Calculated properties

formula; space group; system; functional; remark; result
bare monoclinic HfO2(-111); -; "band of the skeletal bend at N bonded to two C and Hf (mixed with the Hf-N stretch of N bonded to two C and Hf; rock of CH3 bonded to N; the higher in wavenumber of 2 such; one mode per cell) at the reacting site after the step SiMe2(NMe2)2 → SiMe2(NMe2)* + NMe2*, 1.3 nm² cell"; rev-vdW-DF2; "not checked against measurements; the product may have lower forms"; infrared intensity I_⊥ (per cell, field perpendicular to the surface plane) 12 km/mol
nitrogen dangling bond (two silicon neighbors) with added hydrogen close to the interface between Si3N4 and (001) silicon; -; 3.3 angstroms inside the Si3N4 (amorphous) from interface 2; r2SCAN meta-GGA; "one site in one model; a lower structure may be missing; not checked against measurements"; "E_bind(H) referenced to H interstitial 4.3 Å deep in a-Si3N4, E_F = E_V of Si, positive for binding 1.73 eV; E_b,H (positive if bound) w.r.t. interstitial H 4.3 Å into amorphous Si3N4 at mid-gap E_F of Si 1.73 eV; binding energy of H referenced to interstitial H (4.3 Å into the amorphous Si3N4), Fermi energy at the CBM of Si, positive = bound 1.62 eV"
A-La2O3; -; Al dopant on a La site adjacent to a Ge dopant on a La site (Al_La–Ge_La), charge -1, C1 but nearly Cs symmetry, local vibrational mode: the highest of 4, mainly a stretch of O-Al; r2SCAN meta-GGA; -; "mode kinetic energy fraction on O at 1.77 Å from the defect's Al 0.51; fraction of the mode's kinetic energy localized on the defect's Al atom 0.41; mode kinetic energy fraction on O at 1.79 Å from the defect's Al 0.02; vibration angle of the defect's Al atom with respect to the c-axis 65 deg"
Au substituting for W in amorphous Ta40W35Si25; -; mean of the per-site values; r2SCAN meta-GGA; a learned potential made the glass; "Au Bader charge -1.31 e; volume enclosed by the zero-flux surfaces around Au 20.1 Å³; Au magnetic moment 0 μB; d_NN of Au 2.47 Å"
Ga-site-doped InGaZnO4 (R3m, Ge/(Ge + Ga) = 4 at.%, N_Ge = 4.9×10²⁰ cm⁻³); -; Ga and Zn ordered into distinct layers, ordered neutral dopants, lattice fixed at undoped-host r2SCAN values, 3m site; r2SCAN meta-GGA; not checked against measurements; "average bond length around Ge 1.857 Å; distance from Ge to its closest neighboring atom 1.833 Å; length of the longest bond between germanium and its nearest neighbours 1.905 Å; displacement of the Ge atom from its ideal lattice site 0.01 Å; mean nearest-neighbour distance at the substitution site in the pristine host 1.932 Å"
Si–Cl bond cleavage by F⁻ in SiH(SiH3)2–Cl (a cluster model of halogen-etched silicon) in aqueous solution; -; extra explicit waters: 3, etchant: 1 M, mechanism: associative; ωB97M-V/C-PCM//B3LYP-D4; "this method missed its lab check; no saddle was found, so a constrained structure stands in for it"; G(TS2) − G(separated reactants) for the Si–Cl bond-breaking step at 25 °C -40.9 kJ/mol
CH2N* → HCN* + H* on the Al-terminated NiAl(100) surface; -; -; optB88-vdW//rev-vdW-DF2; not checked against measurements; reaction energy at infinite separation of the adsorbed species -0.27 eV
4H-SiC(11-20), clean before adsorbing 14.9 F nm⁻²; -; reaction 1/2 F2(g) → F(surface), 1.07 nm² supercell; HSE06//r²SCAN+rVV10; "r2SCAN+rVV10 missed its lab check on metals; a rebuilt layer, which a real surface needn't reach"; "mean reaction energy between zero coverage and this coverage -4.28 eV; interval-averaged reaction energy (coverage from 11.2/nm² to the current coverage) -3.77 eV"
the reaction SiH3CH3* → CH3* + SiH3* on Si-terminated IrSi(011) (axes b < a < c) precovered with 5.1 F per nm²; -; 1.57 nm² cell; RPBE//rev-vdW-DF2; "the barrier may be too high, as the path starts above the reactants' lowest state; the surface itself rearranges; the layer rearranges into a higher form than its reference, and a lower one may exist; the clean surface's value is doubtful"; ΔΔE_TS (covered − clean, each vs. gas phase) 1.45 eV
bare Ag(111); -; ordered monolayer of the carboxylic acid C8H8O2 (R-COOH → RCOO* + ½ H2, R = benzyl), 3.47 molecules per nm², 1 per cell; r²SCAN+rVV10 on rev-vdW-DF2 geometries; "this kind of calculation missed its lab check; such changes were mostly too negative"; Φ_coated − Φ_uncoated -0.21 eV
(111) face of copper, initially clean, with 9.1 Cl per nm² added; -; one impact of a neutral 35 eV Ar atom, normal incidence (polar angle 0°), aim point 0.1 Å from the centre of the widest inter-atomic gap at the top, impact parameters 0.09 Å to Cu 0.5 Å below the top and 1.39 Å to Cu 2.5 Å below the top, slab temperature 0 K; r²SCAN molecular dynamics; one trajectory, not a mean; "max. Ar depth relative to the highest host atom (positive below, negative above) -0.65 Å; smallest projectile–Cl internuclear distance during the collision 3.01 Å; smallest projectile–Cu internuclear distance during the collision 1.30 Å; peak recoil kinetic energy of any single Cu atom in the slab 26.94 eV; peak recoil kinetic energy of any single Cl atom in the slab 0.31 eV"
clean Pt(111); -; "surface Pt atom (bonded to 9 Pt, and to Co of the adsorbate; level with the adsorbate-free surface's top heavy atom) beside the adsorbed product of the step CCTBA → CO* + C11H10Co2O5* (CCTBA dissociates at its Co-C bond), coverage = 0.94/nm2"; PBEsol ΔSCF on r²SCAN+rVV10 geometries; "its lab check passed, but had no case like this; the program warned about the relaxation's electronic state; the product may have lower forms"; "binding energy of the Pt 4f7/2 photoemission line (zero at the Fermi level, calibrated using one measured line) 70.94 eV; Pt 4f7/2 chemical shift referenced to the substrate's own Pt 4f7/2 line -0.12 eV"
amorphous indium gallium oxide (1:5 In:Ga) with one O replaced by N; -; O site originally coordinated by three Ga atoms at 1.84, 1.91 and 1.95 Å; HSE06 (relaxed in HSE06); "a learned potential made the glass; not checked against measurements, and a related check on crystals missed; the RPA puts such levels lower in energy; one site in one model"; (1+/1-) transition level below the conduction band 1.36 eV
dangling bond of Si3≡Si• type near the Si(001)/HfO2 interface; -; 0.7 Å into the Si from interface 2, the lower (001) face of Si against HfO2, total charge 0, reaction: Si-H + HF → Si-F + H2; HISS; "one path at one site in one model; not checked against measurements"; "initial state (IS) energy with the noninteracting neutral passivated defect and HF gas molecule as the reference -0.44 eV; transition-state energy relative to the isolated neutral passivated site and gas-phase HF 1.23 eV; final-state energy relative to the isolated neutral passivated site and gas-phase HF -1.20 eV; ΔE(∞), reactants and products each at infinite separation -1.28 eV"
AlN; P63mc, No. 186; Si on Al's site at the perfect basal screw dislocation, Burgers vector 1/3⟨11-20⟩, line along ⟨11-20⟩, core structure: shuffle set, in the middle of a six-membered ring, one defect per 12.4 Å of line; r2SCAN meta-GGA; -; "nearest-neighbor distance of Si at the dislocation core, charge state +1 1.75 Å; Loewdin partial charge of the silicon atom at the dislocation core, for overall defect charge +1 1.45 e; core-centre distance of the minimum-energy site, charge +1 3.9 Å; ΔV/V (Voronoi) of its most favorable site in the clean core (q = +1) 0.2 %"
amorphous In-Ga-Zn oxide (In:Ga:Zn = 1:4:1); -; "O atom (bonded to 2 Ga and 1 Zn; to 1 In and 2 Ga without the defect; 3.99 Å from the defect) at an O vacancy (charge 0; the missing O was bonded to 1 In and 2 Ga; nearest metals In at 1.2 Å, Ga at 1.6 Å, Ga at 3.2 Å, Ga at 3.3 Å and Ga at 3.4 Å)"; LAK on r²SCAN geometries; "such values missed their lab check; a learned potential made the glass; includes a lasting rearrangement of the glass"; ¹⁷O quadrupolar coupling constant C_Q -3.50 MHz
ZnGaInO4; P2/m, No. 10; N interstitial (N_i), Ga and Zn ordered in rows, charge 0, spin 1/2, about Cs symmetry, nucleus: In with 6 O at 2.11 to 2.26 Å, 2.93 Å from the atom with the most spin, mean of 2 alike; HSE06 hybrid DFT; -; "¹¹⁵In nuclear quadrupole coupling constant 192 MHz; electric field gradient asymmetry parameter 0.27; net spin within the atom's Voronoi cell 0.009 electrons; s-orbital spin population in the atom's PAW sphere 0.005 electrons; site-projected net spin of p character (PAW sphere) 0.005 electrons; N_d↑ − N_d↓ in the atom's PAW sphere 0.004 electrons"
amorphous gallium zinc oxide with an atomic Ga:Zn ratio of 5:1; -; "O atom (neighbours Ga at 1.87 Å (which has 5 O), Ga at 1.95 Å (6 O), Ga at 1.98 Å (5 O), Ga at 2.34 Å (4 O); 3.74 Å from the defect) at an O vacancy (charge 0; the missing O was bonded to 3 Ga; nearest metals Ga at 1.5 Å, Ga at 1.6 Å, Ga at 2.2 Å, Ga at 3.1 Å and Zn at 3.5 Å)"; r²SCAN ΔSCF; "not checked against measurements; a learned potential made the glass"; E_B(O 1s) − ⟨E_B(O 1s, defect-free film)⟩ -0.19 eV
the aqueous cleavage of the Si-Br bond of Si(SiH3)3-Br (a cluster model of silicon after a halogen's etch) by HO2⁻ (keeping its O-O bond); -; 3 further explicit waters, etchant at 1 mol/L, associative path; LC-ωPBE-D3(BJ)/SMD//B3LYP-D4; "this method missed its lab check; the change with temperature is unreliable; rough, as its top isn't a saddle"; decadic logarithm of the Eyring–Polanyi rate per bond in s⁻¹ at 80 °C with etchant at 1 mol dm⁻³ 8.5
planar-constrained hexagonal h-ZnO with 33.3% of the cations replaced by Mn; -; fully relaxed, single Zn32Mn16O48 SQS; DFT (PBEsol); "the same calculation in HSE06 missed its lab check; a structure has almost no gap, so the k-mesh may be too coarse"; calculated band-gap energy (counting any defect levels) 0.0 eV
Al3GaP4; P-43m, No. 215; Ag dopant on a Ga site (Ag_Ga), atomically ordered alloy; DD-RSH-CAM; -; "E_ZPL (electron capture, initial charge -1) 1.16 eV; Franck-Condon shift d_FC for capture of an electron by a center of charge -1 0.17 eV; mean phonon energy of the q → q − 1 electron-capture transition with q = -1 39 meV; lower limit on the Huang–Rhys factor for electron capture by a center of charge -1 4.3; classical NMP barrier (e⁻ capture, initial charge state -1) 1.46 eV; emission maximum assuming radiative electron capture by a center of charge -1 0.99 eV"
amorphous indium zinc oxide with an atomic In:Zn ratio of 1:5; -; "Zn atom (neighbours O at 1.91, 1.97, 2.00 and 2.04 Å; nearest metal Zn at 2.66 Å), undefected host, quenched structure no. 4"; LAK ΔSCF on r²SCAN geometries; "not checked against measurements; a learned potential made the glass"; E_B(Zn 2p) − ⟨E_B(Zn 2p, defect-free film)⟩ -0.11 eV
an antiparallel bilayer of MgCl2 on PtSe2 sliding from AbC AcB to AbC BaC stacking; -; sites lettered from the bottom, anions in capitals, strained to a common lattice; HSE06-D3(BJ) on r²SCAN+rVV10 geometries; not checked against measurements; "change in the electrostatic potential discontinuity, top-side minus bottom-side vacuum -20.9 mV; 2D switchable OOP polarization (half the absolute change in dipole moment per area) 0.092 pC/m"
MoO2I* → MoOI* + O* on the Si-terminated Mo5Si3(110) surface; -; -; harmonic transition-state theory on optB88-vdW//rev-vdW-DF2; "the same calculation in rev-vdW-DF2 missed its lab check on barriers; the saddle has no imaginary mode on a rigid slab"; "log10 of the forward rate constant in s⁻¹ at 200 °C 8.7; log10 of the forward rate constant in s⁻¹ at 300 °C 9.6; log10 of the forward rate constant in s⁻¹ at 400 °C 10.2; log10 k_b (s⁻¹ per site, unit coverages) at 300 °C 5.5"